Within r²SCAN, a neutral tellurium vacancy in rhombohedral S3Sn2Te (R-3m) (24-atom supercell, elemental reference states) (remark: doubtful: it includes the strain energy of another functional's geometry) is found to have an energy of formation of 0.84 eV.
A neutral Ga vacancy (site 3 of 4) in Ga4Al3As7 (Cm) (42-atom cell, from the pure elements) was studied in PBE (remark: doubtful: it includes the strain energy of another functional's geometry), where its energy of formation equals 3.05 eV.
A neutral Si-on-Zn antisite in Co3ZnSi5 (P3m1) (36-atom cell, from the pure elements) was studied in MACE-MPA-0 (machine-learned potential), where its energy of formation equals -1.08 eV.
Neutral tellurium on the platinum site in rhombohedral PtTe (R-3m) (platinum-rich, 28 atoms/cell) was studied in MACE-MPA-0 (machine-learned potential) (remark: doubtful: it includes the strain energy of another functional's geometry), where its energy of formation equals 1.83 eV.
A neutral rubidium vacancy in cubic CsH4Rb3 (Pm-3m) (32-atom supercell, elemental reference states) was studied in MACE-MPA-0 (machine-learned potential), where its energy of formation equals 1.12 eV.
Neutral hydrogen in an interstitial position in monoclinic HfO8Ti3 (Pm) (24-atom supercell, elemental reference states) was studied in optB86b-vdW (remark: doubtful: it includes the strain energy of another functional's geometry), where its energy of formation equals 0.98 eV.
Within MACE-MPA-0 (machine-learned potential), a neutral tellurium vacancy in hexagonal HfSTe (P-6m2) (24-atom supercell, elemental reference states) (remark: doubtful: it includes the strain energy of another functional's geometry) is found to have an energy of formation of 2.07 eV.
A neutral titanium vacancy in trigonal N4Nb2TaTi (P3m1) ((0001) biaxial strain ε = +1.5%, 32-atom cell, relative to the pure elements) was studied in PBEsol, where its energy of formation equals 3.25 eV.
Within PET-OMAD-S (machine-learned potential), a neutral tellurium vacancy (site 3 of 5) in monoclinic Mo4Se3Te5 (Cm) (24-atom supercell, elemental reference states) (remark: doubtful: it includes the strain energy of another functional's geometry) is found to have an energy of formation of 2.97 eV.
A neutral nitrogen vacancy in rhombohedral CNZr3 (R3c) (30-atom supercell, elemental reference states) was studied in r²SCAN, where its energy of formation equals 3.83 eV.
A neutral N vacancy (site 3 of 3) in W4MoN5 (P-6m2) (40-atom cell, from the pure elements) was studied in PBEsol, where its energy of formation equals 0.43 eV.
A neutral tellurium vacancy in trigonal HfTe2 (P-3m1) (hafnium-rich, 27 atoms/cell) was studied in r²SCAN (remark: doubtful: it includes the strain energy of another functional's geometry), where its energy of formation equals 1.47 eV.